monoclinic Cd2Si2P3Bi (space group C2) by PBEsol -> hole effective mass m_h* harmonically averaged over directions 0.142 m₀, Hill shear modulus 30.63 GPa, Young's modulus E in the Hill approximation 79.83 GPa, ν_VRH 0.303, speed of sound (longitudinal, polycrystalline) 4.574 km s⁻¹